Mg-Zr-Zn compound MgZrZn (I4mm) by DFT (r2SCAN) → ε″ (interband, 3 eV) 19, ε″ (interband, 5 eV) 8.8
C9H10AgNO2 (P2_1) by r2SCAN+rVV10 → me* at 4° from [101] 3.6 m₀, effective mass of electrons along the crystallographic b axis 3.6 m₀, me* at 21° from [10−1] 6.2 m₀
holmium aluminum germanide HoAlGe (Cmcm) by DFT (r2SCAN) → ε″ (interband, 0.5 eV) 21, ε″ (interband, 0.75 eV) 21, ε″ (interband, 1 eV) 29, ε″ (interband, 1.25 eV) 25, ε″ (interband, 1.5 eV) 21, ε″ (interband, 2 eV) 23
KBa2AcF8 (I-4m2) by DFT (r2SCAN) → E_f -4.11 eV atom⁻¹
cesium strontium mercury chloride Cs2SrHgCl6 (Fm-3m) by r2SCAN+rVV10 shifted to the HSE06 gap → photon energy at which the direct absorption coefficient reaches 10 μm⁻¹ 4.88 eV, α_dir(589 nm) 0.00 per μm, theoretical maximum power conversion efficiency of a 0.5 μm thick solar cell from direct absorption 0.0 %
KCoP3O9 (P-6c2) by r2SCAN+U → hydrostatic pressure coefficient of the energy gap -4.0 meV/GPa, computed V(dE_g/dV) 0.27 eV, computed volume deformation potential of the minimum direct band gap 0.28 eV, slope of ln(magnetic moment) vs. ln(volume) -0.01, B 68.5 GPa
Tb-Co-Ga compound TbCo3Ga2 (P6/mmm) by DFT (r2SCAN) (remark: 4f moments left out) → slope of ln(magnetic moment) vs. ln(volume) 1.44, B 132 GPa
NaDySiO4 (Pnma) by hybrid DFT (HSE06) (remark: 4f levels left out) → computed energy band gap 6.02 eV
NdSbO4 (neodymium orthoantimonate) (P2_1/c) by hybrid DFT (HSE06) (remark: 4f levels left out) → computed energy band gap 4.15 eV
YbSnBr4 (P2/m) by r2SCAN+rVV10 shifted to the HSE06 gap → computed energy difference ΔE (absorption onset minus band gap) 0.09 eV, photon energy at which the direct absorption coefficient reaches 10 μm⁻¹ 3.00 eV, α_dir(589 nm) 0.00 per μm, theoretical maximum power conversion efficiency of a 0.5 μm thick solar cell from direct absorption 16.5 %
chromium vanadium oxide CrVO3 (C2) by r2SCAN+U → electron density-of-states effective mass 16 m₀, effective density of states for electrons at T = 300 K 1.5e+21 per cm³, splitting between the lowest CB and the next like-spin CB 0.13 eV, hole effective mass 7.0 m₀, DOS effective mass m*_DOS (holes) 9.2 m₀, effective density of states in the valence band at 300 K 7e+20 per cm³
ordered SrIn0.5Ga3.5 (P-4m2) by DFT (r2SCAN) → N_4d(EF) of Sr in states/(eV·Sr atom) 0.16, N_5s(EF) of In in states/(eV·In atom) 0.080, N_5p(EF) of In in states/(eV·In atom) 0.17, N_4s(EF) of Ga in states/(eV·Ga atom) 0.041, N_4p(EF) of Ga in states/(eV·Ga atom) 0.19
VCrCo (P4/nmm) by DFT (r2SCAN) → reflectance at 450 nm 59 %, reflectance at 550 nm 60 %, reflectance at 633 nm 58 %, reflectance at 650 nm 58 %
Sc2ZnAl (Fm-3m) by DFT (r2SCAN) → G 52.0 GPa, modulus of elasticity 129 GPa, Poisson ratio (ν) 0.24, crystal density 4.00 g/cm^3, B 82.1 GPa, A^U 2.6
Ca-Ir-Ag compound Ca8Ir2Ag (Cm), 193Ir Mössbauer spectroscopy by DFT (r2SCAN) → Ir isomer shift relative to Ir metal 2.30 mm/s
Mg-Ga compound Mg3Ga13 (Amm2) by DFT (r2SCAN) → distance between nearest gallium atoms 2.77 Å, shortest Mg–Ga distance 2.87 Å